DFT results

- Cu₈Sr₁₆O₂₃ (11̄0) surface [P1̄], outermost layer Sr₈O₈, subsurface Cu₈O₇, from the bulk band edges: HSE ionization potential 3.14 eV
- Cu₃Sr₂O₄Br₂ (001) surface [I4/mmm], outermost layer a half layer of Br, subsurface Sr, from the bulk band edges: r²SCAN ionization potential 5.48 eV
- NASICON-type AgSn₂P₃O₁₂ (011̄2) surface, outermost layer a half layer of AgO₂, subsurface PO₂, from the bulk band edges: r²SCAN ionization potential 7.86 eV
- AgCrF7 [Pnma], (001) surface, ending in 2 F (out of CrF2) over F, Cr (out of CrF2), F, 2 F, F, Ag, Ag, F, 2 F, F, CrF2, F, F and CrF2, from the bulk band edges: HSE ionization potential 10.44 eV
- CuC4N2H4Cl2 [C2/m], (100) surface, ending in 2 H over Cl, from the bulk band edges: HSE ionization potential 7.02 eV
- Al₄Sc₂Sr₆O₁₅ (100) surface [C2], outermost layer O, subsurface O and SrScO, from the bulk band edges: HSE ionization potential 7.03 eV
- Sr4Zn3F14 [P-62m], (10-10) surface, ending in F over Sr2ZnF4, from the bulk band edges: r²SCAN ionization potential 7.51 eV
- stannite Cu2MnSnSe4 [I-42m], (110) surface, ending in MnSnSe2 over Cu2Se2, from the bulk band edges: r²SCAN ionization potential 5.28 eV
- RbK2TbV2O8 [P-3m1], (0001) surface, ending in half a plane of Rb over O, from the bulk band edges: r²SCAN (remark: 4f levels left out) ionization potential 6.25 eV
- RuTaAs (110) surface [F4̄3m], outermost layer RuTaAs, subsurface RuTaAs, from the bulk band edges: r²SCAN ionization potential 4.27 eV
- ZrZnMgO₄ (110) surface [Imma], outermost layer a half layer of Zn, subsurface MgZrO₄, from the bulk band edges: r²SCAN ionization potential 5.95 eV
- ZnCu₂SiTe₂Se₂ (110) surface [C2], outermost layer a half layer of Zn, subsurface Se, from the bulk band edges: HSE ionization potential 5.66 eV
- C₁₆H₂₀CoN₁₄S₂ (101) surface [P1̄], outermost layer S, subsurface H, a half layer of H₄N₂, 2 C, C₂HN and H, from the bulk band edges: r²SCAN+rVV10 ionization potential 5.16 eV
- Sr3AlN3 [P21/c], (100) surface, ending in 2 Sr over N, from the bulk band edges: HSE (remark: The ionisation energy lies outside the usual range, so it may be wrong) ionization potential 1.92 eV
- sodium ferrate(IV) [P1̄], (001) surface, outermost layer Na, subsurface O, from the bulk band edges: r²SCAN+U ionization potential 3.58 eV
- C₄H₁₄F₂N₂O₁₀P₂U₂ (100) surface [P1̄], outermost layer O, subsurface a half layer of F and H, from the bulk band edges: r²SCAN+rVV10 ionization potential 7.77 eV
- AlAgGeO₄ (112) surface [I4̄], outermost layer a half layer of O, subsurface AgAlGe, from the bulk band edges: HSE ionization potential 7.30 eV
- AgAlSiSe4 [I-4], (001) surface, ending in half a plane of Al over 2 Se, from the bulk band edges: HSE ionization potential 6.33 eV
- monoclinic Cu₂SiS₃ (201) surface, outermost layer Cu (out of CuS), subsurface S (out of SiS), Cu, CuS and SiS, from the bulk band edges: HSE ionization potential 5.56 eV
- SnMnCs₂Te₄ (001) surface [Fddd], outermost layer Cs, subsurface 2 Te, from the bulk band edges: HSE ionization potential 4.89 eV
- double perovskite Sr2AlTaO6 [Fm-3m], (311) surface, ending in half a plane of Ta over SrO3, from the bulk band edges: r²SCAN ionization potential 5.86 eV
- cesium tetrabromomanganate(II) [Pnma], (100) surface, outermost layer Cs, subsurface 2 Br, Br, Mn and Cs, from the bulk band edges: r²SCAN+U+rVV10 ionization potential 6.09 eV
- CuAu-ordered In₀.₅Ga₀.₅P (100) surface [P4̄m2], outermost layer GaP, subsurface InP, from the bulk band edges: HSE ionization potential 5.73 eV
- AlLiSi (100) surface [F4̄3m], outermost layer a half layer of Si, subsurface LiAl, from the bulk band edges: HSE ionization potential 4.93 eV